Simulation summary

| crystal | method | carbon–nitrogen bond length in the adsorbate [Å] | nitrogen–silicon bond length in the adsorbate [Å] | silicon–fluorine bond length in the adsorbate [Å] |
|---|---|---|---|---|
| SiF$_{3}$N(CH$_{3}$)$_{2}$ on ZrSi$_{2}$(021) (axes c < a < b), Si termination | rev-vdW-DF2 | 1.47 | 1.70 | 1.59 |